Formula	Symmetry	System	Theory	Remark	CBM effective mass [m₀]
ordered AlP₀.₃₇₅As₀.₆₂₅	Pm	-2.4% uniaxial strain along [001]	PBEsol	-	0.31
In₂Cu₃ScO₆	C2/m	-	WC	-	0.59
ordered InCl₀.₇₅Br₀.₂₅	P4/mmm	at 3 GPa	PBEsol	doubtful	0.09
ordered Ba₀.₅Ca₀.₅HfO₃	Pmm2	-	PBE	-	0.66
CaMg3H8	Immm	at 1.5 GPa	GLLB-SC	-	0.66
Al₃Y₃In₂N₈	Cm	-	PBEsol	-	0.24
Sn2GeSiO8	C2	+0.75% biaxial strain in the (100) plane	PBEsol	-	0.47
Ti₂AgLaO₆	P4/mmm	+3.6% biaxial strain in the (001) plane	PBEsol+U	doubtful	0.73
GaInO₃	R3c	-1.5% biaxial strain in the (11-20) plane	PW91	-	0.16
zinc germanium nitride	R3̄m	-	PBEsol	-	0.43
ordered AlSb₀.₇₅P₀.₂₅	P4̄3m	+2% uniaxial strain along [111]	PBEsol	-	0.20
Hf₂YKO₆	P4/mmm	-	WC	-	0.49
InSc₂YN₄	I4̄m2	-	PBE	-	0.31
ScY₃O₆	R3	-	PBEsol	doubtful	1.27
B12PbGe	P4/mmm	-	PBE	doubtful	0.29
NbTaScLuO₈	P2	-	PBE	-	2.70